Simulation summary

single niobium adatom at an A-type step, with its square microfacet, on Pt(111) by RPBE (remark: the same calculation in r2SCAN+rVV10 missed its lab check on barriers; the adatom is metastable, as it's lower once it enters or rearranges the surface) -> terrace hopping barrier, upper terrace 0.118 eV, activation energy for adatom hopping along the foot of the step 0.914 eV, downhill hopping barrier across the step, from the upper edge 1.201 eV, ΔE_ES for the hopping mechanism, E_TS(descent) − E_TS(terrace) 0.959 eV, step-edge exchange barrier for downward transport, referenced to the adatom at the upper edge 0.015 eV, ES barrier for descent by exchange, E_saddle(step) − E_saddle(terrace) -0.227 eV
a perfect crystal of fcc Cu, pulled normal to (117) at 0 K with the lateral lattice held and no shear, in its smallest cell, which allows no slip by r2SCAN meta-GGA (remark: not checked against measurements) -> ideal tensile strength (ITS, max. normal stress) 25.3 GPa